{"formula": "HfTi3O8", "sg": "P21", "xc": "DFT-r2SCAN", "magnetization M [μB per atom]": 0.00}
{"formula": "SrNi2Al3", "sg": "Cmcm", "xc": "DFT-r2SCAN", "magnetization M [μB per atom]": 0.00}
{"formula": "K6Sn2SiS9", "sg": "Pnma", "xc": "DFT-r2SCAN", "magnetization M [μB per atom]": 0.00}
{"formula": "CoPt2Cu", "sg": "P4/mmm", "xc": "DFT-r2SCAN", "magnetization M [μB per atom]": 0.00}
{"formula": "Ta2NbW6Os", "sg": "P4/mmm", "xc": "DFT-r2SCAN", "magnetization M [μB per atom]": 0.00}
{"formula": "Mg32CrV7O40", "sg": "P2/m", "xc": "r2SCANh", "remark": "the magnetic order is undecided", "magnetization M [μB per atom]": 0.01}
{"formula": "HfZrNi6", "sg": "Fm-3m", "xc": "DFT-PBEsol", "magnetization M [μB per atom]": 0.00}
{"formula": "Th3Ir4Si4", "sg": "Immm", "xc": "DFT-r2SCAN", "magnetization M [μB per atom]": 0.00}
{"formula": "CoGeAs2", "sg": "Cmce", "xc": "DFT-r2SCAN", "magnetization M [μB per atom]": 0.00}
{"formula": "inverse spinel NiAl2O4", "sg": "Imma", "xc": "r2SCAN+U", "magnetization M [μB per atom]": 0.00}
{"formula": "TiCoSi", "sg": "Pnma", "xc": "DFT-PBEsol", "magnetization M [μB per atom]": 0.00}
{"formula": "Al3PSe3", "sg": "Pmm2", "xc": "r2SCAN+rVV10", "magnetization M [μB per atom]": 0.00}